Within rev-vdW-DF2, a neutral missing selenium atom (next to 2 Sn and 1 Ta) in ZrTaSn$_2$Se$_8$ (No. 10) (36 atoms per supercell, pure elements as reference) (remark: doubtful: it includes the strain energy of another functional's geometry) is found to have a formation energy E$_f$ of 0.87 eV.
A neutral nitrogen interstitial in InAlN$_2$ (No. 31) (32 atoms per supercell, pure elements as reference) was studied in DFT-r2SCAN, where its formation energy E$_f$ equals 4.08 eV.
Within DFT-HSE06, a neutral copper-on-lanthanum antisite defect in CaLa$_2$Cu$_2$Al$_7$ (No. 12) (36 atoms per supercell, pure elements as reference) (remark: doubtful: it includes the strain energy of another functional's geometry) is found to have a formation energy E$_f$ of 2.07 eV.
A neutral missing nitrogen atom (next to 6 Ti) in HfTiInN (No. 164) (32 atoms per supercell, pure elements as reference) was studied in N12 (remark: doubtful: it includes the strain energy of another functional's geometry), where its formation energy E$_f$ equals 4.33 eV.
Within DFT-HSE06, a neutral S vacancy (site 2 of 2) in Cd6S2SeTe3 (P3m1) (36-atom cell, from the pure elements) is found to have a formation energy E$_f$ of 2.99 eV.
A neutral missing gold atom (site 1 of 2) in PtAu$_2$Zn (No. 119) (32 atoms per supercell, pure elements as reference) was studied in DFT-HSE06 (remark: doubtful: it includes the strain energy of another functional's geometry), where its formation energy E$_f$ equals 1.04 eV.
Within DFT-HSE06, a neutral Mg vacancy in Mg2Pt5Sb (Pbam) (32-atom cell, from the pure elements) (remark: doubtful: it includes the strain energy of another functional's geometry) is found to have a formation energy E$_f$ of 2.28 eV.
Within DFT (LDA), a neutral missing indium atom (next to 3 Bi and 9 In) in In$_5$Bi (No. 155) (In-rich limit, 24-atom supercell) (remark: doubtful: it includes the strain energy of another functional's geometry) is found to have a formation energy E$_f$ of 0.46 eV.
Within PET-OMAD-S (machine-learned potential), a neutral Li interstitial in YCuSe2 (P21/c) (32-atom cell, from the pure elements) is found to have a formation energy E$_f$ of -0.45 eV.
Within DFT-r2SCAN, a neutral missing titanium atom in Ti$_3$ZnN (No. 194) (30 atoms per supercell, pure elements as reference) is found to have a formation energy E$_f$ of 3.26 eV.
Within r²SCAN+D4, a neutral lithium interstitial in BaLaNO (No. 160) (28 atoms per supercell, pure elements as reference) is found to have a formation energy E$_f$ of 1.04 eV.
Within DFT-HSE06, a neutral missing tantalum atom (8-fold site) in Ta$_3$W$_2$ (No. 139) (W-rich limit, 25-atom supercell) (remark: doubtful: it includes the strain energy of another functional's geometry) is found to have a formation energy E$_f$ of 5.53 eV.
Within r²SCAN+SOC, a neutral tantalum-on-hafnium antisite defect (next to 4 C and 2 N) in Hf$_2$Ta$_2$C$_3$N (No. 47) (32 atoms per supercell, pure elements as reference) (remark: doubtful: it includes the strain energy of another functional's geometry) is found to have a formation energy E$_f$ of 1.35 eV.
Within r²SCAN+D3(BJ)-ATM, a neutral missing sulfur atom (site 5 of 5) in Hf$_2$Sn$_3$S$_{10}$ (No. 164) (45 atoms per supercell, pure elements as reference) is found to have a formation energy E$_f$ of 1.94 eV.
Within SOGGA, a neutral missing sulfur atom in ZrPS (No. 12) (30 atoms per supercell, pure elements as reference) (remark: doubtful: it includes the strain energy of another functional's geometry) is found to have a formation energy E$_f$ of 2.88 eV.
Within DFT-r2SCAN, a neutral phosphorus-on-arsenic antisite defect in Al$_6$NP$_4$As (No. 6) (48 atoms per supercell, pure elements as reference) is found to have a formation energy E$_f$ of -0.42 eV.